Computed values

## aqueous [Cu(C6H12NO4)(H2O)2]⁺, distorted octahedral, doublet, ligand bound by 2 alcohol OH, 1 amine N and 1 carboxyl O, protonated at coordinated alcohol O ×2; ligand, in any protonation state: bicinate
ωB97M-V/SMD//B3LYP-D4 with no outer waters results
partial charge on Cu from IAO population analysis: 1.38 e
intrinsic atomic orbital charge on the bicinate ligand: -0.57 e
mean IAO partial charge on the H₂O ligands: 0.09 e
highest IAO charge on any H atom: 0.439 e
Cu spin population: 0.73